* AgIr (P4/mmm): GGA-PBE (remark: doubtful: the cell and its end members may not have kept one structure) ΔE_mix vs. Fm-3m Ir and Fm-3m Ag 560.2 meV atom⁻¹